With LDA, we obtain for Cr1 F6 Ni1 (R3̄) ((0001) biaxial strain, ε∥ = -3%, ε⊥ = 0) a net magnetic moment μ of 0.00 Bohr magnetons per atom.

With r2SCAN, we obtain for Cu3 Ti2 (I4/mmm) (strained +2.25% in shear between [001] and [100]) a net magnetic moment μ of 0.28 Bohr magnetons per atom.

Calculations on hexagonal Tb₂O₃ ((0001) biaxial strain, ε∥ = +2%, ε⊥ = 0) with PBEsol yield a net magnetic moment μ of 2.40 Bohr magnetons per atom.

With PBEsol, we obtain for Co7 Mn1 (Fm3̄m) ((001) biaxial strain, ε∥ = +2%, ε⊥ = 0) a net magnetic moment μ of 1.61 Bohr magnetons per atom.

Calculations on Al1 Mn1 S1 Sb1 (R3m) with r2SCAN (remark: not the ground state) yield a net magnetic moment μ of 1.25 Bohr magnetons per atom.

Calculations on Co4 Fe1 Ru1 (Pmmm) with PBEsol+SOC yield a net magnetic moment μ of 1.21 Bohr magnetons per atom.

Calculations on CrHf2NbN4 (I-4m2) with HSE06 yield a net magnetic moment μ of 0.45 Bohr magnetons per atom.

Calculations on Cu1 O3 Si1 (Pmma) with PBEsol+D3(BJ) (remark: not the ground state) yield a net magnetic moment μ of 0.20 Bohr magnetons per atom.